Computed values

In5GaP6 (indium gallium phosphide) (P3m1, No. 156), uniaxially strained by +1.5% along [0001] by DFT (PBE) → computed band gap 0.50 eV
BC3Mo6 (Amm2, No. 38) by DFT (PBEsol) → volume 10.9 Å³/atom
PdNiGe2 (palladium nickel germanide) (Pmn21, No. 31), +0.75% (001) biaxial strain by r2SCAN meta-GGA → lattice constant a 3.549 Å, lattice constant b 5.594 Å, lattice constant c 6.005 Å, density 8.646 g/cm³, mean distance to the nearest neighbour 2.416 Å, shortest distance from Pd to its first shell of neighbours 2.406 Å
SrNb2C2 (strontium niobium carbide) (P2/m, No. 10), -2% (010) biaxial strain by DFT (PBEsol) → volume 16.6 Å³/atom